Computed values

* aluminum nitride, Be replacing Al paired with S replacing N, charge +1, spin 1/2, about Cs symmetry, nucleus: N with 4 Al at 1.89 to 1.90 Å, 2.89 Å from the atom with the most spin, mean of 2 alike: PBEsol on HSE06 geometries ¹⁴N isotropic hyperfine coupling constant 2.50 MHz, ¹⁴N dipolar HFCC A_dip (A∥ = A_iso + 2A_dip) 3.04 MHz, ¹⁴N quadrupole coupling constant e²qQ/h 0.32 MHz, spin density integrated over the atom's Voronoi cell 0.057 electrons
* sinoite (disilicon dinitride oxide), C replacing N paired with P replacing Si, charge -1, spin 1/2, about C1 symmetry, nucleus: N with 2 Si at 1.68 to 1.70 Å and 1 P at 1.86 Å, 1.86 Å from the atom with the most spin: PBEsol on HSE06 geometries (remark: this charge is never the stable one) ¹⁴N isotropic hyperfine coupling constant 75.0 MHz, ¹⁴N dipolar HFCC A_dip (A∥ = A_iso + 2A_dip) 8.13 MHz, ¹⁴N quadrupole coupling constant e²qQ/h -2.17 MHz, spin density integrated over the atom's Voronoi cell 0.189 electrons
* beta-Si3N4 [P63/m], Os on Si's site, charge -1, spin 1/2, about Cs symmetry, nucleus: N with 3 Si at 1.72 to 1.75 Å, 4.55 Å from the atom with the most spin, mean of 2 alike: HSE06 hybrid DFT ¹⁴N isotropic hyperfine coupling constant 3.96 MHz, ¹⁴N dipolar HFCC A_dip (A∥ = A_iso + 2A_dip) 0.47 MHz, ¹⁴N quadrupole coupling constant e²qQ/h -2.32 MHz, EFG asymmetry parameter η 0.26, spin density integrated over the atom's Voronoi cell 0.009 electrons, PAW-sphere s spin population of the atom 0.001 electrons
* h-BN [P63/mmc], C on B's site next to a vacancy of N, at the measured lattice, charge -1, spin 1/2, about C1 symmetry, nucleus: N with 2 B at 1.47 to 1.56 Å and 1 C at 1.60 Å, 1.6 Å from the atom with the most spin: DD-PBE0 on HSE06 geometries (remark: this charge is never the stable one) ¹⁴N isotropic hyperfine coupling constant -2.98 MHz, ¹⁴N dipolar HFCC A_dip (A∥ = A_iso + 2A_dip) 3.17 MHz, ¹⁴N quadrupole coupling constant e²qQ/h 3.45 MHz, spin density integrated over the atom's Voronoi cell 0.043 electrons
* zinc oxide, Ag replacing Zn paired with N replacing O, charge +1, spin 1/2, about Cs symmetry, nucleus: N with 1 O at 1.27 Å, 1 Zn at 1.99 Å and 1 Ag at 2.12 Å, part of the defect and with the most spin: r2SCAN on HSE06 geometries (remark: this charge is never the stable one; the ground state is unsure; in a test radical the isotropic part was over 25% off the all-electron value) ¹⁴N isotropic hyperfine coupling constant 52.3 MHz, ¹⁴N dipolar HFCC A_dip (A∥ = A_iso + 2A_dip) 34.3 MHz
* wurtzite GaN [P63mc], Fe on Ga's site next to interstitial N, charge -1, spin 3/2, about Cs symmetry, nucleus: N with 1 N at 1.39 Å, 2 Ga at 1.86 to 2.03 Å and 1 Fe at 1.91 Å, part of the defect, 1.91 Å from the atom with the most spin, mean of 2 alike: HSE06 hybrid DFT ¹⁴N isotropic hyperfine coupling constant 0.23 MHz, ¹⁴N dipolar HFCC A_dip (A∥ = A_iso + 2A_dip) -3.00 MHz, ¹⁴N quadrupole coupling constant e²qQ/h -3.68 MHz, EFG asymmetry parameter η 0.73, spin density integrated over the atom's Voronoi cell -0.137 electrons, PAW-sphere s spin population of the atom -0.002 electrons
* ordered Hf₀.₅Zr₀.₅O₂ [Pc], Ga replacing Hf paired with N replacing O, polar orthorhombic phase, Hf and Zr in alternate (001) planes, charge +1, spin 1/2, on the O site with 2 Hf and 1 Zr at a mean 2.11 Å, about C1 symmetry, nucleus: N with 1 O at 1.38 Å, 1 Ga at 1.92 Å and 1 Zr at 2.40 Å, part of the defect and with the most spin: PBEsol on HSE06 geometries ¹⁴N isotropic hyperfine coupling constant 23.4 MHz, ¹⁴N dipolar HFCC A_dip (A∥ = A_iso + 2A_dip) 37.3 MHz, ¹⁴N quadrupole coupling constant e²qQ/h -4.73 MHz, spin density integrated over the atom's Voronoi cell 0.726 electrons
* monoclinic gallium oxide, N replacing O paired with Sn replacing Ga, charge +1, spin 1/2, on the Ga site with 6 O at a mean 2.00 Å and the O site with 3 Ga at a mean 1.87 Å, about Cs symmetry, nucleus: N with 2 Ga at 1.89 Å and 1 Sn at 2.05 Å, part of the defect and with the most spin: HSE06 hybrid DFT ¹⁴N isotropic hyperfine coupling constant 34.3 MHz, ¹⁴N dipolar HFCC A_dip (A∥ = A_iso + 2A_dip) 41.2 MHz, ¹⁴N quadrupole coupling constant e²qQ/h 4.12 MHz, EFG asymmetry parameter η 0.23, spin density integrated over the atom's Voronoi cell 0.878 electrons, PAW-sphere s spin population of the atom 0.023 electrons
* magnesium oxide, Li replacing Mg paired with N replacing O, charge +3, spin 1/2, about Cs symmetry, nucleus: N with 2 O at 1.36 Å, 1 Li at 1.86 Å and 3 Mg at 2.34 to 2.46 Å, part of the defect and with the most spin: r2SCAN on HSE06 geometries (remark: in a test radical the isotropic part was over 25% off the all-electron value) ¹⁴N isotropic hyperfine coupling constant 50.6 MHz, ¹⁴N dipolar HFCC A_dip (A∥ = A_iso + 2A_dip) 38.0 MHz
* hexagonal lanthanum oxide [P3̄m1], Ge replacing La paired with N replacing O, charge +3, spin 1/2, on the O site with 4 La at a mean 2.39 Å, about C1 symmetry, nucleus: N with 1 O at 1.35 Å, 1 Ge at 1.91 Å and 2 La at 2.71 to 2.86 Å, part of the defect and with the most spin: PBEsol on HSE06 geometries ¹⁴N isotropic hyperfine coupling constant 17.4 MHz, ¹⁴N dipolar HFCC A_dip (A∥ = A_iso + 2A_dip) 28.9 MHz, spin density integrated over the atom's Voronoi cell 0.573 electrons